{"compound": "hafnium disulfide/MoTeSe vdW heterojunction", "method": "r²SCAN+rVV10 with HSE06 band edges", "remark": "this method failed a lab check: barrier for holes", "hole barrier from the lower sheet into the upper [eV]": 1.06}
{"compound": "WTeS/gallium selenide vdW heterojunction", "method": "r²SCAN+rVV10 with HSE06 band edges", "remark": "this method failed a lab check: barrier for holes", "hole barrier from the lower sheet into the upper [eV]": -0.314}